DFT results

Compound & Space group & System & Functional & Remark & Surface energy [J/m2] & experimental value \\
\hline
AlSnS2 & I4/mcm & (100) surface, 15.6 Å film & DFT-LDA & - & 0.2 & - \\
Ta$_{2}$NbW$_{2}$Mo$_{4}$ & C2/m, #12 & (100)-oriented surface, 12.8 Å thick & r2SCAN meta-GGA & - & 3.4 & - \\
Cd$_{2}$HgTe$_{3}$ & Pmn2$_{1}$, #31 & (100)-oriented surface, 9.2 Å thick & HISS & doubtful: it includes the strain energy of another functional's geometry & 0.2 & - \\
BaMgY$_{2}$O$_{5}$ & Immm, #71 & (100)-oriented surface, 3.8 Å thick & vdW-DF-cx & doubtful: it includes the strain energy of another functional's geometry & 1.3 & - \\
TiCuSb & I4/mmm, #139 & (001)-oriented surface, 20.1 Å thick & HSE06 hybrid DFT & doubtful: it includes the strain energy of another functional's geometry & 0.9 & - \\
hcp Sn & P63/mmc & (11-20) surface, 11.8 Å film & DFT (PBEsol) & - & 0.5 & Sn (phase not stated): mean surface energy = 0.685 J/m² (at high temperature, zero creep) \\
CaPt3P & I4mm & (100) surface, 4.0 Å film & r2SCAN+SOC & - & 1.2 & - \\
In5N2As2Sb & R3m & (11-20) surface, 8.0 Å film & DFT (PBEsol) & - & 0.3 & - \\
KTlI2 & R-3m & (11-20) surface, 7.4 Å film & MACE-MPA-0 (machine-learned potential) & - & 0.2 & - \\
NiAl$_{2}$ & I4/mmm, #139 & (100)-oriented surface, 4.0 Å thick & HSE03 & doubtful: it includes the strain energy of another functional's geometry & 1.5 & - \\
double perovskite La$_{2}$FeCoO$_{6}$ & R-3, #148 & (11-20)-oriented surface, 5.4 Å thick & r2SCAN+rVV10 & doubtful: it includes the strain energy of another functional's geometry & 1.4 & - \\
MgTiAu$_{4}$ & P4/mmm, #123 & (101)-oriented surface, 12.7 Å thick & PET-OMAD-S (machine-learned potential) & - & 1.7 & - \\
Pb2SeTe & P4/nmm & (110) surface, 9.4 Å film & HSE12 & doubtful: it includes the strain energy of another functional's geometry & 0.2 & - \\
ordered In$_{0.8}$Ga$_{0.2}$As & R3m, #160 & (11-20)-oriented surface, 4.2 Å thick & DFT (PBEsol) & - & 0.5 & - \\
NbW$_{2}$Mo$_{4}$ & I4mm, #107 & (100)-oriented surface, 6.3 Å thick & r2SCAN meta-GGA & doubtful: the cells may differ in a second way, such as a distortion that only some of them made, so their differences needn't come from the stated change & 3.7 & - \\
BaIr$_{4}$Si$_{4}$ & I4/m, #87 & (001)-oriented surface, 6.1 Å thick & r2SCAN+SOC & doubtful: it includes the strain energy of another functional's geometry & 1.6 & - \\
ordered In$_{0.5}$Ga$_{0.5}$P & Cm, #8 & (010)-oriented surface, 10.0 Å thick & DFT-LDA & doubtful: it includes the strain energy of another functional's geometry & 0.8 & - \\
ordered Mg$_{0.4}$Cd$_{0.6}$S$_{0.6}$Se$_{0.4}$ & Imm2, #44 & (100)-oriented surface, 4.2 Å thick & r2SCAN+SOC & doubtful: it includes the strain energy of another functional's geometry & 0.4 & - \\
Ga$_{3}$N$_{2}$P & P3m1, #156 & (11-20)-oriented surface, 8.5 Å thick & DFT-LDA & doubtful: it includes the strain energy of another functional's geometry & 0.9 & - \\
Ga2Al3As5 & Cm & (010) surface, 8.0 Å film & HSE06 hybrid DFT & - & 0.7 & - \\
Ti$_{2}$InN MAX phase & - & (11-20)-oriented surface, 6.1 Å thick & DFT (PBEsol) & - & 2.0 & - \\
TiVZn$_{4}$ & P4/mmm, #123 & (110)-oriented surface, 3.8 Å thick & WC & doubtful: it includes the strain energy of another functional's geometry & 2.0 & - \\
SrNiAgGe & P4/nmm, #129 & (100)-oriented surface, 5.9 Å thick & r2SCAN meta-GGA & doubtful: it includes the strain energy of another functional's geometry & 0.8 & - \\
Zr$_{3}$PtNi$_{2}$Zn$_{3}$ & P-62m, #189 & (10-10)-oriented surface, 6.0 Å thick & SevenNet-0 (machine-learned potential) & - & 1.7 & - \\
L10 FeNi & P4/mmm & (110) surface, 3.5 Å film & mBEEF & doubtful: it includes the strain energy of another functional's geometry & 2.3 & - \\
Y4PdAg2Ga & R-3m & (10-10) surface, 4.3 Å film & HISS & doubtful: it includes the strain energy of another functional's geometry & 1.2 & - \\
ZrGa$_{2}$Al$_{3}$ & C2/c, #15 & (001)-oriented surface, 15.6 Å thick & PET-MAD-S 1.6 (machine-learned potential) & - & 1.0 & - \\
La$_{2}$IrAg & R-3m, #166 & (11-20)-oriented surface, 12.6 Å thick & SevenNet-0 (machine-learned potential) & - & 0.7 & - \\
NiAl$_{4}$ & I4/mmm, #139 & (110)-oriented surface, 5.9 Å thick & SOGGA & - & 1.6 & - \\
PtSbSe & Pmn21 & (010) surface, 10.3 Å film & BEEF-vdW & doubtful: it includes the strain energy of another functional's geometry & 1.2 & - \\
MgIrZn2 & I-4m2 & (100) surface, 7.5 Å film & PET-MAD-S 1.6 (machine-learned potential) & - & 1.4 & - \\
HfPt$_{2}$Au & P4/mmm, #123 & (110)-oriented surface, 9.7 Å thick & DFT (PBEsol) & - & 1.5 & - \\